With RPBE//r2SCAN+rVV10, we obtain for the reaction O-SiH2(NEt2)* + NH2 → O-SiH2(NEtCHMe)* + NH3 (hydrogen abstraction by a radical; following O-H* + SiH2(NEt2)2 → O-SiH2(NEt2)* + HNEt2; the grafted Si is bonded to one O of the surface) on α-cristobalite SiO<sub>2</sub>(101) at a hydroxyl coverage of 4.9 nm⁻² (one OH per silanol Si) (1.63 nm² supercell) (remark: not checked against measurements) a reaction energy from separated reactants to separated products of -0.73 eV, a reaction energy from isolated reactants to adsorbed products (before desorption) of -0.71 eV and a gaseous product desorption energy of -0.02 eV. Calculations on the reaction NH3* → NH2* + H* on Ru(0001) precovered with 1.9 (EtCp) per nm² (1.59 nm² cell) with RPBE//rev-vdW-DF2 (remark: not checked against measurements) yield a reaction energy with each species adsorbed separately of -0.16 eV. With optB88-vdW//rev-vdW-DF2, we obtain for the elementary step (CH<sub>3</sub>)<sub>3</sub>CNH* + * → (CH<sub>3</sub>)<sub>3</sub>CN* + H* on Al<sub>3</sub>Ta(110) with Al termination (remark: not checked against measurements) a reaction energy with each species adsorbed separately of 0.29 eV. With rev-vdW-DF2, we obtain for PtF<sub>6</sub>(ads) → PtF<sub>5</sub>(ads) + F(ads) on Si-terminated PtSi(011) (axes b < a < c) (remark: this method puts whole depositions too far uphill) a reaction energy with each species adsorbed separately of -2.50 eV. Calculations on decomposition of adsorbed BH<sub>2</sub>OH to adsorbed BH<sub>2</sub> and adsorbed OH on the Mo(321) surface with RPBE//rev-vdW-DF2 (remark: not checked against measurements) yield a reaction energy with each species adsorbed separately of -1.18 eV. With RPBE//r2SCAN+rVV10, we obtain for the reaction SiH2I2 → SiHI2* + H* on clean (111) surface of copper (0.88 nm² supercell) (remark: not checked against measurements) a ΔE, separated reactants → adsorbed products of -0.03 eV. With RPBE//rev-vdW-DF2, we obtain for the reaction Ti(NH)F2* → TiNF2* + H* on N/Ti-terminated TiN(100) (remark: this method puts whole depositions too far uphill) a reaction energy with each species adsorbed separately of 0.84 eV. Calculations on decomposition of adsorbed IrH(PF<sub>3</sub>)<sub>4</sub> to adsorbed IrH(PF<sub>3</sub>)<sub>3</sub> and adsorbed PF<sub>3</sub> on the Ir(111) surface with RPBE//rev-vdW-DF2 (remark: this method puts whole depositions too far uphill) yield a reaction energy with each species adsorbed separately of -2.22 eV. Calculations on the reaction CHNH2* → NH2* + CH* on Pt(111) with RPBE//rev-vdW-DF2 (remark: not checked against measurements) yield a reaction energy with each species adsorbed separately of -0.04 eV. Calculations on Rh–CH<sub>2</sub>CHCCH<sub>2</sub> bond cleavage in adsorbed Rh(CH<sub>2</sub>CHCCH<sub>2</sub>), giving Rh* + CH<sub>2</sub>CHCCH<sub>2</sub>*, on Rh(211) with rev-vdW-DF2 (remark: this method puts whole depositions too far uphill) yield a reaction energy with each species adsorbed separately of 0.23 eV. With ωB97M-V//r2SCAN+rVV10, we obtain for the reaction BuSH → SBu* + H* (by S-H scission, opening one of the surface's Si-Si bonds; BuSH = butanethiol) on Si(100)-(2×1) with one Si–OH and one Si–H per dimer and all Si–OH sites along the same edge of the row (1.18 nm² supercell) (remark: not checked against measurements) a reaction energy from the separated reactants to the adsorbed products, with the surface annealed of -0.47 eV. Calculations on the reaction [C4H9S]* + HfCp2Me2 → Me* + [C4H9S]Hf(C5H5)2Me (HfCp2Me2 = bis(cyclopentadienyl)dimethylhafnium) at a full inhibitor layer of butanethiol (bound by BuSH + OH* → C4H9S* + H2O; 3.3 per nm²) on a-HfO<sub>2</sub> with an OH site density of 6.7 sites/nm² (1.19 nm² supercell) with ωB97M-V//r2SCAN+rVV10 (remark: not checked against measurements; one patch of a glass that a learned potential made) yield a ΔE, separated reactants → adsorbed products of 0.04 eV. With r2SCAN+rVV10//rev-vdW-DF2, we obtain for the W(110) surface reaction step WO<sub>2</sub>Cl<sub>2</sub>(s) + BH<sub>2</sub>(s) → WO<sub>2</sub>Cl(s) + BH<sub>2</sub>Cl(s), with (s) denoting an adsorbed surface species (remark: this method puts whole depositions too far uphill; a pose with a barely broken bond is lower) a reaction energy with each species adsorbed separately of 0.21 eV. Calculations on the reaction CNH2* → NH2* + C* on Si-terminated TaSi2(10-12) with rev-vdW-DF2 (remark: not checked against measurements; the surface itself rearranges) yield a reaction energy with each species adsorbed separately of -0.48 eV. With rev-vdW-DF2, we obtain for the reaction Sc(Cp)* + H* → Sc* + CpH* on Al/Sc-terminated Al3Sc(111) (remark: this method puts whole depositions too far uphill) a reaction energy with each species adsorbed separately of 2.06 eV. Calculations on the reaction H2* → 2 H* on Si-terminated tetragonal MoSi2(112) with r2SCAN+rVV10//rev-vdW-DF2 (remark: not checked against measurements) yield a reaction energy with each species adsorbed separately of -1.19 eV. With optB88-vdW//rev-vdW-DF2, we obtain for the reaction SiCl2N(C(CH3)(NCH(CH3)2))(CH(CH3)2)* → iPr-amd* + SiCl2* on Co/Si-terminated CoSi2(110) (iPr-amd: N,N'-diisopropylacetamidinate) (remark: not checked against measurements) a reaction energy with each species adsorbed separately of -0.39 eV. Calculations on the reaction N-H* + Ti(NMe2)4 → N-Ti(NMe2)3* + HNMe2 (Ti(NMe2)4 = tetrakis(dimethylamido)titanium) at a full inhibitor layer of acetic acid (bound by AcOH + NH2* → C2H3O2* + NH3; 4.3 per nm²), less one molecule per cell, on a-Si<sub>3</sub>N<sub>4</sub> with 4.3 NH<sub>2</sub>/nm² and 4.3 NH/nm² (1.16 nm² supercell) with ωB97M-V//r2SCAN+rVV10 (remark: not checked against measurements; its edge-sharing tetrahedra may be unusually reactive; one patch of a glass that a learned potential made; the slab has a lower form) yield a ΔE, separated reactants → adsorbed products of -0.59 eV and a reaction energy from the separated reactants to the separated products of -0.89 eV. With r2SCAN+rVV10, we obtain for the reaction Hacac → C5H7O2* + H* (Hacac = acetylacetone (enol)) on (3 NH<sub>2</sub> + 1 NH<sub>3</sub>) per 4 top Al atoms on AlN(0001) (1.00 nm² supercell) (remark: not checked against measurements; the polar slab has an unscreened field) a ΔE, separated reactants → adsorbed products of -0.59 eV. With RPBE//rev-vdW-DF2, we obtain for the surface reaction Al(C<sub>2</sub>H<sub>5</sub>)<sub>3</sub>I_ads → Al(C<sub>2</sub>H<sub>5</sub>)<sub>2</sub>I_ads + C<sub>2</sub>H<sub>5</sub>_ads on Al<sub>3</sub>Ti(110), Al termination (remark: this method puts whole depositions too far uphill) a reaction energy with each species adsorbed separately of -0.26 eV.